First-principles data

The reaction Zr* + 4 F* + 3 CH3OH(g) → Zr vacancy + ZrF(OCH3)3(g) + 3 HF(g) at a top Zr atom (originally bonded to 6 F) on β-phase ZrF4(-111) (1.80 nm² cell) was studied in rev-vdW-DF2//r2SCAN+rVV10 (remark: r2SCAN+rVV10 missed its lab check on which materials etch), where its overall reaction energy per atom removed equals 3.29 eV.